## adsorbate-free Rh(111), O atom (bonded to C and Ti) of intact adsorbed Ti(OMe)4, coverage 1.01 × 10¹⁴ cm⁻²
r2SCAN ΔSCF on r2SCAN+rVV10 geometries results
remark: its lab check passed, but had no case like this
O 1s binding energy (referenced to the Fermi level, calibrated to one measured line): 530.75 eV